Simulation summary

[rev-vdW-DF2] Mo(PF3)6 adsorbed on the silicon-terminated (112) face of tetragonal MoSi2 already covered with 2.4 hydrogen atoms per square nanometer, slab cell with a surface area of 1.65 nm²: longest Mo–P bond in the adsorbed species = 2.38 Å, longest F–P bond in the adsorbed species = 1.58 Å